First-principles data

- Rb2TlInBr4 in P2/m, on the lattice of K2TlInBr4: HISS+SOC calculated VBM–CBM gap 3.49 eV